{"formula": "Hf2Pt2SeS3Te4", "case": "sheet", "xc": "HSEsol", "remark": "doubtful: the step to a band edge, which was taken from another method's bands, may not hold here", "VBM depth below vacuum [eV]": 4.72}
{"formula": "SnSi2", "sg": "P-3m1", "xc": "revPBE", "theoretical ε(lowest unoccupied) − ε(highest occupied) [eV]": 0.000}